DFT results

| Formula | System | Functional | Remark | Bader net atomic charge (NAC) of Zr [e] | Total ligand charge by Bader partitioning [e] | Outward displacement of the Zr atom [angstrom] | Shortest Zr-surface bond distance, d_min [angstrom] | CN of Zr to the surface (remaining bonds, excluding ligands) |
|---|---|---|---|---|---|---|---|---|
| m-ZrO2(-111), clean surface | top Zr atom (originally bonded to 6 O) carrying 2 acnac (the surface has 2 H on its O atoms; acnac = 4-iminopent-2-en-2-olate), 1.33 nm² surface cell | r2SCAN+rVV10 | a state may be metastable; crowded by its periodic images | 2.70 | -1.39 | 0.20 | 2.07 | 6 |
| β-ZrF4(-111) surface | top Zr atom (originally bonded to 6 F) carrying 3 acac (the surface has 3 F fewer), 1.80 nm² surface cell | r2SCAN+rVV10 | - | 2.79 | -1.76 | 1.27 | 2.21 | 3 |
| β-ZrF4(100) surface | top Zr atom (originally bonded to 6 F) carrying 3 hfac (the surface has 3 F fewer), 1.54 nm² surface cell | r2SCAN+rVV10 | a state may be metastable; crowded by its periodic images | 2.93 | -2.02 | 0.18 | 2.09 | 5 |